| compound | system | method | remark | result |
|---|---|---|---|---|
| P incorporated interstitially just under the mixed Si–Ti termination of TiSi(210) | axes b < c < a, 1.0 P atoms/nm², most stable site up to 2.15 Å deep | rev-vdW-DF2 | this method missed its lab check on pure metals; metastable, as a structure with a displaced host atom lies over 1 eV lower | absorption energy of P relative to PH3(g) − 3/2 H2(g) (negative = exothermic) 1.60 eV; ΔE vs. P(ads) 2.70 eV |
| atomic phosphorus incorporated interstitially just below the (111)-oriented Pd surface | areal phosphorus concentration 1.7 nm⁻², lowest-energy configuration with the atom in the first 2.15 Å below the surface | RPBE on rescaled rev-vdW-DF2 geometries | the same calculation in rev-vdW-DF2 missed its lab check on pure metals | absorption energy of P relative to PH3(g) − 3/2 H2(g) (negative = exothermic) -1.91 eV; ΔE vs. P(ads) -0.38 eV |
| atomic phosphorus incorporated interstitially just below the (100)-oriented Rh surface | energetically most favourable site 2.15–4.3 Å into the slab, at 1.7 P atoms per square nanometre | RPBE on rescaled rev-vdW-DF2 geometries | the same calculation in rev-vdW-DF2 missed its lab check on pure metals; a host atom moved far off its site | absorption energy of P relative to PH3(g) − 3/2 H2(g) (negative = exothermic) 0.25 eV; ΔE vs. P(ads) 2.75 eV |
| Ni-terminated δ-Ni2Si(100) slab with B in a subsurface interstitial position | lattice setting b < a < c, 1.9 × 10¹⁴ B atoms/cm², most stable site at depth 2.15–4.3 Å | rev-vdW-DF2 | this method missed its lab check on pure metals; the clean slab may be magnetic; a host atom moved far off its site; metastable, as a structure with a displaced host atom lies lower | absorption energy of B relative to BH3(g) − 3/2 H2(g) (negative = exothermic) 0.57 eV |